DFT results

Crystal	Space group	Functional	Mean spins with what they induce (Mn) [μB]
Cu2MnSnSe2S2	C2	DFT (r2SCAN)	5